First-principles data

Compound	Symmetry	Case	Functional	Force from third-order IFCs as % of that from second-order IFCs at classical thermal displacements	Percentage contribution of four-phonon processes to the scattering of heat-carrying phonons	Percentage contribution of tunneling to thermal conductivity
Ba4CoRe2O12	R-3m	calculated at 300 K	r2SCAN+U	16	7	12